Simulation summary

Ge diffusion along the Σ5 (210)[001] symmetric tilt grain boundary in fcc Rh by DFT (r2SCAN) (remark: this method missed its lab check) → activation enthalpy of diffusion in the [001] direction, including any defect formation enthalpy 1.67 eV